DFT results

HSE run on α-quartz SiO2 (space group P3221, #154), F-Al pair (FO–AlSi), charge -1, spin 1/2, about C1 symmetry, nucleus: O with 1 Si at 1.57 Å and 1 Al at 1.72 Å, 3.76 Å from the atom with the most spin (remark: this charge is never the stable one) finished: ¹⁷O A-tensor eigenvalue of smallest magnitude = -4.74 MHz, intermediate-magnitude principal value of the ¹⁷O hyperfine tensor = -4.75 MHz, principal component of A(¹⁷O) with the largest absolute value = -9.64 MHz, core spin-polarisation contribution to A_iso(¹⁷O) = 1.04 MHz
HSE run on HfO2 (space group Pca21), vacancy of O next to a vacancy of O, charge +1, spin 1/2, on the O site with 3 Hf at a mean 2.10 Å and the O site with 4 Hf at a mean 2.18 Å, about C1 symmetry, nucleus: O with 4 Hf at 2.12 to 2.29 Å, 2.12 Å from the atom with the most spin (remark: the electron may be partly the host's own) finished: ¹⁷O A-tensor eigenvalue of smallest magnitude = -8.26 MHz, intermediate-magnitude principal value of the ¹⁷O hyperfine tensor = -8.32 MHz, principal component of A(¹⁷O) with the largest absolute value = -13.5 MHz, core spin-polarisation contribution to A_iso(¹⁷O) = 1.21 MHz